Computed values

We ran r2SCAN on HSE06 geometries on Ge on Al's site next to Sc on Al's site in wurtzite AlN (P63mc) (charge 0, spin 1/2, about C1 symmetry, nucleus: Al with 4 N at 1.87 to 1.90 Å, 3.17 Å from the atom with the most spin) (remark: this charge is never the stable one; the isotropic part lacks core polarization) and found that its ²⁷Al isotropic hyperfine coupling constant is 18.9 MHz and its b(²⁷Al) = (A$_∥$ − A$_{iso}$)/2 is 1.51 MHz.

When substitutional La on the Al site paired with substitutional Y on the Al site in sapphire (Al$_2$O$_3$) (charge -1, spin 1/2, about C1 symmetry, nucleus: Al with 6 O at 1.83 to 2.01 Å, 2.98 Å from the atom with the most spin) is calculated with DFT-HSE06 (remark: the isotropic part lacks core polarization), the ²⁷Al isotropic hyperfine coupling constant is 18.2 MHz and the b(²⁷Al) = (A$_∥$ − A$_{iso}$)/2 is 0.40 MHz.